Calculated properties

r²SCAN gives Mn3Rh4Al in P4/mmm a formation energy from the elements of -0.6 eV atom⁻¹.

r²SCAN gives rhombohedral Li<sub>3</sub>CuInSn<sub>2</sub> intermetallic in R3m a formation energy from the elements of -0.2 eV atom⁻¹.

r²SCAN gives tetragonal gadolinium rhodium phosphide GdRhP in I4<sub>1</sub>md a formation energy from the elements of -1.4 eV atom⁻¹.

r²SCAN gives tetragonal cesium copper fluoride Cs<sub>3</sub>CuF<sub>5</sub> in P4/mbm a formation energy from the elements of -2.6 eV atom⁻¹.

GGA-PBE predicts that Sc2AlSi in Fm-3m has a formation energy from the elements of -0.4 eV atom⁻¹.

r2SCAN+U gives monoclinic sodium terbium manganese oxide Na<sub>23</sub>Tb<sub>3</sub>Mn<sub>10</sub>O<sub>36</sub> in C2 a formation energy from the elements of -2.1 eV atom⁻¹.

r2SCAN+rVV10 predicts that CrWI6 in R3 has a formation energy from the elements of -0.4 eV atom⁻¹.

r²SCAN gives La3Rh2 in R-3 a formation energy from the elements of -0.7 eV atom⁻¹.

r2SCAN+U gives tetragonal lithium chromium oxide Li<sub>5</sub>Cr<sub>3</sub>O<sub>8</sub> in P4<sub>3</sub>2<sub>1</sub>2 a formation energy from the elements of -2.3 eV atom⁻¹.

HSEsol gives monoclinic silver zirconium sulfide Ag<sub>2</sub>ZrS<sub>3</sub> in C2/m a formation energy from the elements of -0.9 eV atom⁻¹.

When BaI2 (Pnma) is measured, the formation enthalpy is -602 kJ/mol (298 K). GGA-PBE predicts that tetragonal BaI<sub>2</sub> (barium iodide) in P4<sub>2</sub>/mnm has a formation energy from the elements of -1.8 eV atom⁻¹.

r²SCAN gives orthorhombic cesium silver bromide CsAgBr<sub>2</sub> in Cmcm a formation energy from the elements of -1.3 eV atom⁻¹.